r2SCAN predicts that K6InSn2 in R-3m has an average QTAIM atomic volume of K of 29.2 Å³, an average QTAIM atomic volume of In of 55.1 Å³ and an average QTAIM atomic volume of Sn of 78.6 Å³.
r2SCAN gives YMgPdIn in F-43m an average QTAIM atomic volume of Y of 15.9 Å³, an average QTAIM atomic volume of Mg of 6.8 Å³, an average QTAIM atomic volume of Pd of 30.3 Å³ and an average QTAIM atomic volume of In of 32.1 Å³.